Computed values

## (100) δ-NbNi3 surface, 6.3 Å thin film
LDA results
density of states within about 0.2 eV of the Fermi level: 0.512 states/eV per atom

## TiSn2SiO8 (P3m1, trigonal)
r2SCAN results
density: 2.512 g/cm³
mean distance to the nearest neighbour: 1.738 Å
lattice constant a: 5.872 Å
lattice constant c: 9.770 Å
mean distance from Si to its 4 nearest neighbours: 1.622 Å
mean distance from Sn to its 4 nearest neighbours: 1.918 Å

## (100) ThBi2 surface (P4/nmm, tetragonal), 9.0 Å thin film
PBEsol results
surface energy: 0.96 J/m2

## CsCl-type RbI (Pm-3m), Se substituting for I, 1 in 16
PBEsol results
remark: doubtful: it includes the strain energy of another functional's geometry
substitution energy: 2.73 eV

## TiAl2, (001) thin film, thickness: approx. 12 Å
LDA results
lattice constant a: 3.894 Å
lattice constant b: 3.894 Å
mean distance to the nearest neighbour: 2.685 Å
height between the outermost atoms: 10.20 Å

## NiCu2, (010) film, about 11 Å thick
LDA results
density of states within about 0.2 eV of the Fermi level: 0.750 states/eV per atom

## Fe5Ni (R-3m, rhombohedral)
PBE results
lattice constant a: 3.890 Å
lattice constant c: 18.99 Å
density: 6.766 g/cm³
mean distance to the nearest neighbour: 2.372 Å
shortest distance between two atoms: 2.365 Å

## antifluorite Li2Se, I_Se center, substitution level 1/16
PW91 results
remark: doubtful
net spin moment of the cell: 0.149 μB
largest spin moment on one atom: 0.001 μB